Na<sub>2</sub>Li<sub>4</sub>CdCl<sub>8</sub> [I4/mmm] by SevenNet-0+D3(BJ) (machine-learned potential) (remark: doubtful: the cell and its end members may not have kept one structure) => mixing energy relative to Na<sub>6</sub>CdCl<sub>8</sub> and Li<sub>6</sub>CdCl<sub>8</sub> in the Fm-3m structure 27.64 meV/atom